First-principles data

At the r2SCAN+U level, triclinic Cr3TiP6O24 in P1 shows a ΔHf of -2.29 eV atom⁻¹.
According to DFT-r2SCAN, orthorhombic Mn5CaP3 in Cmcm has a ΔHf of -0.64 eV atom⁻¹.